alpha-cristobalite SiO$_2$ (101) surface carrying 4.9 × 10¹⁴ single silanols/cm², band of the Si-O stretch of O bonded to Hf and Si (mixed with the Hf-O stretch of O bonded to Hf and Si; one mode per cell) at the reacting site after the step Hf-O-H* + ZnEt2 → Hf-O-ZnEt* + C2H6 (earlier: HfCl4 binds at O-H and loses Cl as HCl, then H2O replaces the grafted group's Cl with OH, releasing HCl (three times)), cell covering 1.6 square nanometres by PBEsol (remark: another conformer than in r2SCAN+rVV10; the product may have lower forms) → mean length of the stretching bonds 1.621 Å